We ran rev-vdW-DF2 on Co(CH3CH(CH3)NC(CH2)NCH(CH3)CH3)(iPr-amd) adsorbed on Co/Si-terminated CoSi2(110) (iPr-amd: N,N'-diisopropylacetamidinate) (remark: this method missed its lab check) and found that its formation energy (reference phases: Co(s), CH₄(g), NH₃(g), H₂(g)) is 12.58 eV.
We ran r2SCAN meta-GGA on SiC (No. 216) (under [111] uniaxial compressive stress) and found that its transverse strain perpendicular to the loading direction and to [1-10] at 12% compressive strain is 1.7 %, its transverse strain perpendicular to the loading direction and to [1-10] at 14% compressive strain is 2.1 %, its transverse strain perpendicular to the loading direction and to [1-10] at 16% compressive strain is 2.7 %, its transverse strain perpendicular to the loading direction and to [1-10] at 18% compressive strain is 3.3 %, its transverse strain perpendicular to the loading direction and to [1-10] at 20% compressive strain is 3.9 % and its transverse strain perpendicular to the loading direction and to [1-10] at 22% compressive strain is 4.6 %.
We ran r2SCAN meta-GGA on the 13 non-hydroxyl O atoms (those within 4 Å of the defect) at interstitial H (charge -1; as a hydroxyl; nearest metals Ga at 2.4 Å, Zn at 2.5 Å, Zn at 2.7 Å, Ga at 3.2 Å and Ga at 3.2 Å) in amorphous gallium-zinc oxide (2:1 Ga:Zn) (remark: not checked against measurements; a learned potential made the glass; metals trap two of the electrons; without the cell's charged background, about 0.2 eV higher per unit of positive charge) and found that its mean O 1s binding energy shift in the initial-state approximation, relative to the same atoms without the defect is -0.18 eV.
We ran ωB97M-V/SMD//B3LYP-D4 with no outer waters and a literature proton hydration energy on [Ru(HO₂)₂(H₂O)₄]²⁺(aq) + e⁻ ⇌ [Ru(HO₂)₂(H₂O)₄]⁺(aq) (ligand, in any protonation state: peroxide) (remark: this method missed its lab check; the method's mean absolute error on like measurements is 0.49 V; a ligand is largely a radical, so the oxidation state is only formal) and found that its standard redox potential (vs. SHE) is 1.73 V.
We ran HSE06 on r2SCAN geometries on an H atom (neighbours In at 1.74 Å (which has 4 O); nearest O at 2.74 and 2.76 Å) at an O vacancy holding one H (charge -1; as H on metal; the missing O was bonded to 4 In; nearest metals In at 2.0 Å, In at 2.0 Å, In at 2.5 Å, In at 2.5 Å and Zn at 3.4 Å) in non-crystalline In–Ga–Zn oxide with [In]:[Ga]:[Zn] = 10:1:1 (remark: such values missed their lab check, which had only other elements; a learned potential made the glass; it may ionize in a larger cell; metals trap two of the electrons, and in HSE06 such forms are almost never as stable as charge +1) and found that its ²H quadrupole coupling C_Q (eQV_zz/h) is 0.059 MHz and its asymmetry η_Q of the quadrupole coupling tensor is 0.07.
We ran RPBE//rev-vdW-DF2 on the reaction chd* → cyclo[CH2CHCHCHCHCH]* + H* on Ir(111) precovered with 2.5 Me-amd per nm² (1.61 nm² cell, Me-amd: N,N'-dimethylacetamidinate, chd: 1,3-cyclohexadiene) (remark: any barrier to entering the layer is left out) and found that its transition-state energy referenced to the vapour-phase reactant is 1.90 eV.
We ran RPBE on r2SCAN geometries on vacancy-assisted rhodium migration in AlRu (No. 221) (substitutional on the Ru site, paired with a Ru vacancy, chemical potentials limited by the elemental phases or spontaneous vacancy formation, competing compounds neglected) (remark: the same calculation in r2SCAN missed its lab check; diffusion in real samples may be far faster) and found that its activation energy of diffusion with equilibrium vacancies, Ru-rich is 3.66 eV and its activation energy of diffusion with equilibrium vacancies, Al-rich is 2.39 eV.
When the band of the scissor of NH2 bonded to Si (2 modes per cell) at the reacting site after the step N-H* + Ru(EtCp)(dmpd) → N-Ru(EtCp)* + Hdmpd (dmpd = 2,4-dimethylpentadienyl) on (0001)-oriented β-Si₃N₄ with 6.0 NH₂ and 6.0 NH surface species per nm² (slab model with a cell area of 1.5 nm²) is calculated with rev-vdW-DF2 (remark: such values missed their lab check in r2SCAN+rVV10; the product may have lower forms), the ω_harm (intensity-weighted mean) is 1457 1/cm.
We ran transition-state theory on rev-vdW-DF2//r2SCAN+rVV10 on the reaction O-Sn(NMe2)3* + H2O2 → O-Sn(NMe2)2(OOH)* + HNMe2 (co-reactant's ligand exchange; following O-H* + Sn(NMe2)4 → O-Sn(NMe2)3* + HNMe2; the grafted Sn is bonded to one O of the surface) on low-cristobalite SiO₂(101) carrying 4.9 single (Q³) SiOH groups per 100 Å² (computational cell spanning 1.63 nm^2) (remark: r2SCAN+rVV10 missed its lab check on barriers; the products lie above the transition state) and found that its log10(k/s⁻¹) from the adsorbed state at 100 °C is 10.6, its log10(k/s⁻¹) from the adsorbed state at 200 °C is 10.7, its log10(k/s⁻¹) from the adsorbed state at 300 °C is 10.7 and its log10(k/s⁻¹) from the adsorbed state at 400 °C is 10.8.
We ran r2SCAN on PBEsol geometries on a-W₄₈Si₁₂C₄₀ (melted and then quenched) (remark: some light atoms bonded to each other; a learned potential made the glass) and found that its approximate tungsten share of the summed partial densities of states at the Fermi energy is 88 %, its approximate silicon share of the summed partial densities of states at the Fermi energy is 3 % and its approximate carbon share of the summed partial densities of states at the Fermi energy is 10 %.
We ran r2SCAN on r2SCAN+rVV10 geometries on a nonpolar o-phase (Pbcn) ZrO₂ (111) film with 5 layers of metal ions and vacuum on both sides (planes indexed using lattice constants 5.0, 5.6, 5.2 Å, surface oxygen replaced by NH, 2 on each face of the 48 Å² cell) (remark: not checked against measurements; the Pbcn crystal isn't quite a minimum; the bare film is only metastable; it may have no barrier to the lower form; only metastable) and found that its surface functionalization energy per O replaced by NH (from the bare film, reactant NH₃, byproduct H₂O, negative if downhill) is 1.242 eV.
We ran TASK on S_O near the a-HfO₂/monolayer MoS₂ interface (interface 2, depth 1.4 Å into a-HfO₂, 3 hafnium neighbors) (remark: one site in one model; the glass itself may hold the carrier; includes a wider rearrangement of the stack; its depth differs with its charge; the same calculation in HSE06 missed its lab check) and found that its ε(+4/+2) − E_VBM (monolayer MoS₂) is 0.70 eV.
When subsurface interstitial H under the Rh(100) surface (the most weakly bound atom of an adsorbed layer of 10.4 H atoms/nm² (6 per cell), with the others left on the surface, most stable site 2.15 to 4.3 Å deep) is calculated with rev-vdW-DF2 (remark: this method missed its lab check on pure metals), the ΔE relative to on-surface H is 0.78 eV.
We ran DD-PBE0 on HSE06 geometries on the hydrogen-hydrogen pair (Hᵢ–Hᵢ) in ZrSiO₄ (No. 141) (charge -1, spin 1/2, about C1 symmetry, nucleus: O with 1 Si at 1.61 Å and 2 Zr at 2.18 to 2.27 Å, 2.27 Å from the atom with the most spin) (remark: this charge is never the stable one) and found that its isotropic hyperfine parameter a for ¹⁷O is 4.27 MHz, its anisotropic part b of the ¹⁷O hyperfine interaction (A∥ = a_iso + 2b) is -1.86 MHz, its ¹⁷O nuclear quadrupole coupling e²Qq/h is 3.17 MHz and its net unpaired spin inside the atomic Voronoi polyhedron is 0.024 electrons.
When vacancy-assisted titanium migration in AlMo₃ (No. 223) (substituting for Mo, as a complex with a vacant Mo site) is calculated with r2SCAN meta-GGA (remark: this method missed its lab check; an upper bound), the activation energy of diffusion at a fixed vacancy concentration is 3.45 eV.
We ran HSE06 hybrid DFT on a nickel-on-hafnium substitution (NiHf) in zircon-type HfSiO₄ (spin magnetic moments of 3 and 2 μB in charge states +1 and 0, respectively) and found that its offset ΔQ of the potential energy curve minima for charge states +1 and 0 is 1.80 amu^½ Å and its maximum atomic displacement between charge states +1 and 0 is 0.12 angstrom.
We ran HSE06-D3(BJ)//r2SCAN+rVV10 on the reaction AlCH3(g) + NH2* → NH(AlH(CH3))* (insertion in a surface bond) at a surface In atom on H-precovered InN(0001), reaction site excepted (θ_H = 0.75 ML, neighbouring In site occupied by H, cell area 1.30 nm²) (remark: not checked against measurements; its electronic state is in doubt; the path was followed in a higher electronic state; the surface has already gained unpaired spins; the surface rearranged as it relaxed) and found that its E_a from the adsorbed state is 1.55 eV.
We ran HSE06-D3(BJ)//r2SCAN+rVV10 on the ligand transfer F* + SiHCl(CH3)2 → Cl* + SiHF(CH3)2, which hands Cl to a top Ga atom (originally bonded to 5 F) on amorphous GaF₃ (in-plane supercell area: 1.39 nm2) (remark: r2SCAN+rVV10 missed its lab check on barriers; one site of one small amorphous model) and found that its E_a from the adsorbed state is 0.26 eV, its ΔE_TS (relative to the separated reactants) is -0.29 eV and its E_TS − E_products(ads) is 0.95 eV.
When the recoil ejection of As from the surface of pristine In₀.₅Ga₀.₅As(110) (0 K, 1.46 nm² cell, As kicked outward along the normal, 2 As-Ga and 1 As-In bonds to the surface, 0.18 Å below the topmost atom) is calculated with r2SCAN molecular dynamics (remark: not checked against measurements; a weaker kick sends it skimming sideways, and might free it in the end), the recoil energy threshold is 7.39 eV and the recoil threshold energy normalised by the frozen-atom removal energy is 1.34.
When FE PbZr₀.₅Ti₀.₅O₃ (tetragonal, P4mm, (001) orientation) between the Ir-terminated faces of two IrAl(001) electrodes shorted together (17 cation planes thick, ending in (Zr,Ti)O2, ordered alloy, CsCl-type IrAl strained to fit the film, abrupt single-domain model, planes counted from the interface that the polarization points away from) is calculated with r2SCAN+rVV10 (remark: not checked against measurements; the electrode is strained by up to 5.7%), the g(E_F) for cation layer 7 is 3.1e-06 per eV per cation, the g(E_F) for cation layer 8 is 2.7e-06 per eV per cation, the g(E_F) for cation layer 9 is 2.1e-06 per eV per cation, the g(E_F) for cation layer 10 is 2.9e-05 per eV per cation, the g(E_F) for cation layer 11 is 5.8e-05 per eV per cation and the g(E_F) for cation layer 12 is 0.00037 per eV per cation.
We ran HSE06 ΔSCF on r2SCAN+rVV10 geometries on a surface Si atom (bonded to 3 Si, and to S of the adsorbate; 0.6 Å below the adsorbate-free surface's top heavy atom) beside adsorbed atomic S on H/Si(111) (1 ML, one H on each top Si) (surface coverage 0.87 nm⁻²) (remark: its lab check passed, but had no case like this; at best metastable, as a reacted form is lower; a bond of the surface opens) and found that its Si 2p3/2 binding energy (referenced to the vacuum level of the adsorbate-free surface, calibrated to one measured line) is 104.53 eV and its Si 2p3/2 relative binding energy (substrate line set to zero) is 0.47 eV.
We ran harmonic transition-state theory on RPBE//rev-vdW-DF2 on CH₃CH(CH)O* → CH₃CHCH* + O* on the Si/Ti-terminated C54-TiSi₂(131) surface (lattice parameters a < b < c) and found that its log10(k_f/s⁻¹) at 200 °C is 6.2, its log10(k_f/s⁻¹) at 300 °C is 7.4, its log10(k_f/s⁻¹) at 400 °C is 8.3 and its log10 of the backward rate constant in site⁻¹ s⁻¹ at 300 °C and unit coverages is -2.6.
When the removal of one surface atom as H2O(g) on SrO-ended tetragonal SrTiO₃(001) after HCl adsorption at 14.9 per nm² on the bare surface (in-plane supercell area: 1.21 nm2) is calculated with HSE06//r2SCAN+rVV10 (remark: not checked against measurements; a lower structure may exist; a rebuilt layer, which a real surface needn't reach; an upper bound), the energy required for removal at the least strongly held site found, any ligands being taken from the surface is 0.60 eV.
We ran HSE06 on r2SCAN+rVV10 geometries on wurtzite ZnO with 8.33% Mn on the cation sublattice (zero pressure, single Zn₄₄Mn₄O₄₈ SQS realization, lowest switching path found with all atoms free to move independently, 48 f.u.) (remark: a structure has almost no gap, so the k-mesh may be too coarse) and found that its computed band-gap energy (at the transition state) is 1.56 eV.
We ran r2SCAN+rVV10 on the reaction Ga-O + HCl → Ga-Cl + H-O of one molecule with one Ga-O bond in a-InGaZnO₄ (in the product, for one typical 1.84 Å Ga–O bond, with the attacked Ga bonded to 4 O and the leaving O to 2 Ga and 1 Zn at 115° and 122° to the bond) (remark: a learned potential made the glass; other bonds change too; the molecule falls apart with no barrier; the attacked bond doesn't fully break) and found that its internuclear distance r between the attacked gallium and the leaving oxygen is 1.92 angstrom, its Ga–Cl distance (attacked atom to the molecule's Cl) is 2.60 angstrom, its Cl(molecule)–H(transferred) distance is 2.68 angstrom and its interatomic distance between the departing O and the migrating H is 0.99 angstrom.
We ran r2SCAN meta-GGA on the tin-vacancy pair (SnGa–VN) in wurtzite GaN (No. 186) (ground-state configuration in each charge state) (remark: not checked against measurements) and found that its relaxation volume in charge state 0 is 4.4 Å³, its strain derivative of the formation energy in charge state 0 under tensile biaxial strain in the (001) plane is -64 meV/%, its dE_f/dε for uniaxial stress ∥ [100] (ε > 0 in tension, q = 0, min. over orientations) is -69 meV/% and its strain derivative of the defect formation energy for uniaxial stress along [100] (tensile strain positive), charge state 0, maximum over defect orientations is 63 meV/%.
We ran r2SCAN-D4//ωB97X-D3(BJ) on gaseous Mg(OH)(dmap) (name: (1-dimethylamino-2-propoxo)(hydroxo)magnesium) (remark: not checked against measurements) and found that its ionization energy without geometry relaxation is 8.23 eV and its adiabatic ionization energy (AIE) including structural rearrangement of the cation is 7.70 eV.
We ran DFT (PBEsol) on Pca2₁ ZrO₂ with 6.25% Sc on cation sites and 3.12% Cl on anion sites (mechanically free, single SQS configuration Zr₃₀Sc₂O₆₂Cl₂, uniform polarization flip, spacer layers turn polar and polar layers turn into spacers) (remark: not checked against measurements) and found that its polarization switching barrier is 60.1 meV per formula unit, its end-point energy difference of the switching path (final minus initial) at fixed dopant arrangement is 56.0 meV per formula unit and its spontaneous polarization P_s (half the switched charge along c) is 45.2 μC/cm².
We ran HSE06 hybrid DFT on Mg on Hf's site next to interstitial Cu in monoclinic HfO2 (P21/c) (charge +2, spin 1/2, about C1 symmetry, nucleus: Cu with 4 O at 1.81 to 1.84 Å, 1 Mg at 2.49 Å and 1 Hf at 2.65 Å, part of the defect, 3.57 Å from the atom with the most spin) (remark: transition-metal guests' couplings missed their lab check) and found that its ⁶³Cu isotropic hyperfine constant is -6.70 MHz and its dipolar ⁶³Cu hyperfine coupling A_dip (A∥ = A_iso + 2A_dip) is -0.49 MHz.
When the reaction WCl5(g) + 9/2 SiH2I2(g) → WSi2(s) + 5/2 SiCl2(g) + 9 HI(g) is calculated with CCSD(T) with measured sublimation enthalpies and rev-vdW-DF2's formation energy of the solid, the 298 K reaction enthalpy is 4.07 eV.
We ran r2SCAN+rVV10 on r2SCAN geometries on the recoil ejection of Ni from the surface of bare NiAl(110) (kick along the outward normal to the Ni atom, which has 4 Ni-Ni and 6 Ni-Al bonds to the surface and lies 0.17 Å below the highest atom, 0.92 nm² cell at 0 K) (remark: not checked against measurements) and found that its energy to remove a neutral Ni atom to infinity without relaxation is 6.17 eV.
When a surface Zn atom (bonded to 2 O and 2 F, and to Cl of the adsorbate; 2.6 Å below the adsorbate-free surface's top heavy atom) beside intact adsorbed MoO2Cl2 on wurtzite ZnO(10-10) bearing 11.9 F per nm² after fluorination (surface coverage 0.75 nm⁻²) is calculated with r2SCAN on r2SCAN+rVV10 geometries (remark: the surface is metastable, as it has a lower form; partly dissociated, with a bond stretched by over 18%; at best metastable, as a reacted form is lower; a bond of the surface opens), the Bader charge on Zn in the ground state is 1.39 e and the atoms-in-molecules (AIM) charge on Zn with the core vacancy present and its charge counted is 1.99 e.